CCCHCCC* dissociation to CCHCC* and C2* on Al–Ir-terminated IrAl(110) with an adlayer of 15.6 Al atoms nm⁻², slab cell with a surface area of 1.02 nm²; r²SCAN+rVV10//rev-vdW-DF2 (remark: the same calculation in rev-vdW-DF2 missed its lab check on clean surfaces' barriers; the surface itself rearranges; an adsorbed state may be short-lived; the barrier may be too high, as the path starts above the reactants' lowest state); activation energy (E_a) relative to the adsorbed reactant state 1.66 eV; reverse E_a relative to isolated adsorbed products 1.68 eV
clean Ru(0001), ordered monolayer of the carboxylic acid C12H25NO2 (R-COOH → RCOO* + ½ H2, R = 11-aminoundecyl), 3.97 molecules/nm², 1 per cell; BEEF-vdW on rev-vdW-DF2 geometries (remark: this kind of calculation missed its lab check; such changes were mostly too negative); work function change upon coating -2.38 eV
MoC (P6̄m2), vacancy-mediated rhodium diffusion, substitutional on the C site, paired with a C vacancy, chemical potentials limited by the elemental phases or spontaneous vacancy formation, competing compounds neglected; RPBE on r²SCAN geometries (remark: the same calculation in r2SCAN missed its lab check; an upper bound; diffusion in real samples may be far faster); activation energy for diffusion including vacancy formation in the molybdenum-rich limit 3.19 eV; activation energy for diffusion including vacancy formation in the carbon-rich limit 3.56 eV
Cr₃Si (Pm3̄n), random distribution of chromium vacancies, 8% Cr-site defects, equivalent to 6.2 in every 100 lattice sites, spins initialized ferromagnetically; r²SCAN on PBEsol geometries (remark: from only one cell; this functional tends to overestimate metals' moments); DOS at E_F 0.61 states/(eV atom)